MgZnO₂ (Pmc2₁) with 12.5% W substitution for Mg (2.6×10²¹ cm⁻³) (ordered alloy, neutral dopants in a periodic supercell, undoped r2SCAN lattice parameters, without SOC) was studied in LAK on r2SCAN geometries (remark: not checked against measurements; the host is distorted throughout the cell), where its theoretical ⟨EIB⟩ − EV of the lowest majority-spin gap impurity band equals 1.80 eV, its theoretical bottom of the lowest majority-spin impurity band in the gap, above the valence band edge equals 1.42 eV, its theoretical top of the lowest majority-spin impurity-derived gap band above Ev equals 1.95 eV, its degree of filling of the lowest majority-spin impurity band in the forbidden gap equals 100 %, its W character of the lowest majority spin in-gap impurity band equals 24 % and its localisation on the atoms neighbouring W of the lowest majority-spin in-gap impurity band equals 19 %.